Simulation summary

polar orthorhombic HfO2 [Pca21, no. 29], carbon on the oxygen site (C_O), charge +1, spin 1/2, on the O site with 4 Hf at a mean 2.18 Å, about C1 symmetry, nucleus: Hf with 7 O at 2.04 to 2.25 Å, 4.52 Å from the atom with the most spin; HSE (remark: the electron may be partly the host's own; the isotropic part lacks core polarization); ¹⁷⁷Hf isotropic hyperfine parameter a_iso: 12.6 MHz; dipolar ¹⁷⁷Hf hyperfine coupling constant T (A∥ = a_iso + 2T): 1.02 MHz